{"formula": "o-hafnium(IV) oxide", "sg": "#29", "case": "pair made of a substitutional Sc impurity at the Hf site and a substitutional C impurity at the O site (Sc_{Hf}–C_{O}), charge 0, spin 1/2, on the O site with 3 Hf at a mean 2.10 Å, about C1 symmetry, nucleus: Hf with 6 O at 2.08 to 2.31 Å and 1 C at 2.35 Å, 2.35 Å from the atom with the most spin", "xc": "DFT-HSE06", "remark": "this charge is never the stable one; the electron may be partly the host's own", "spin density integrated over the atom's Voronoi cell [electrons]": 0.059, "s contribution to the site's PAW-sphere spin magnetisation [electrons]": 0.003, "l = 1 component of the spin population in the atom's PAW sphere [electrons]": 0.004, "Nd↑ − Nd↓ in the atom's PAW sphere [electrons]": 0.044}
{"formula": "SeH⁻-forming DEA pathway of gaseous SeH(hmds), e⁻ + SeH(hmds) → SeH⁻ + hmds", "case": "hmds: bis(trimethylsilyl)amido", "xc": "ωB97M-V//ωB97X-D3(BJ)", "remark": "not checked against measurements", "thermodynamic energy threshold E_thr at 0 K [eV]": 0.45}
{"formula": "rutile GeO2:Zr (P42/mnm) with Zr_Ge on 4.17% of Ge sites, 1.5×10²¹ cm⁻³", "case": "non-SOC calculation, ordered array of neutral impurities, host at its undoped r2SCAN lattice constants", "xc": "TASK on r2SCAN geometries", "remark": "not checked against measurements", "number of delocalized host-band carriers per dopant atom": 0.00}
{"formula": "germanium (Ge)", "case": "substitutional Li dopant (Li_{Ge})", "xc": "DD-RSH-CAM", "remark": "a further charge may be stable; a charge may not be stable; this method missed its lab check", "minimum stable charge q_min [e]": -3}
{"formula": "amorphous In-Zn mixed oxide with a molar In-to-Zn ratio of 2:1", "case": "In atom (bonded to 6 O; 3.80 Å from the defect) at an O vacancy holding two H (charge +2; as one H on metal and a hydroxyl; the missing O was bonded to 4 In; nearest metals In at 1.9 Å, In at 2.0 Å, In at 2.4 Å, In at 2.6 Å and In at 3.3 Å)", "xc": "HSE06 on r2SCAN geometries", "remark": "such values missed their lab check, which had only other elements; a learned potential made the glass; includes a lasting rearrangement of the glass; the sign means little, as η is near 1", "¹¹⁵In quadrupolar coupling constant C_Q [MHz]": 206}
{"formula": "OsAl", "sg": "#221", "case": "substitutional vanadium impurity at the Al site", "xc": "RPBE on r2SCAN geometries", "remark": "not checked against measurements", "solution energy of V relative to bulk V and bulk Al [eV]": -0.38}
{"formula": "Si0.5Ge0.5(100)-(2×1) slab whose dimer atoms each carry one Cl", "case": "surface Si atom (bonded to Ge and Si, and to 2 O of the adsorbate; 2.9 Å below the adsorbate-free surface's top heavy atom) beside reacted O3 (split into 2 × O (on Si) and O (on Ge and Si)), adsorption density 0.82 nm⁻²", "xc": "HSE06 ΔSCF on r2SCAN+rVV10 geometries", "remark": "one random arrangement of the alloy; other products may be lower", "EB(Si 2p3/2) (adsorbate-free surface E_vac = 0, calibrated to one experimental line) [eV]": 106.68, "Si 2p3/2 binding energy shift relative to the substrate peak [eV]": 1.25}
{"formula": "vacancy-compensated Pr-doped Hf0.5Zr0.5O2 (monoclinic, P21/c) with 6.25% Pr on cation sites and 1.56% vacancies on O sites", "case": "zero external stress, random alloy modelled by one Hf15Zr15Pr2O63 SQS", "xc": "r2SCAN+rVV10", "density (ρ) [g cm⁻³]": 7.843, "effective frequency of the polar phonons [cm-1]": 337}